| Crystal | Symmetry | System | Theory | Work function [eV] |
|---|---|---|---|---|
| BaLu2Zr | P-6m2 | (11-20) surface, 3.5 Å film | PBE | 1.61 |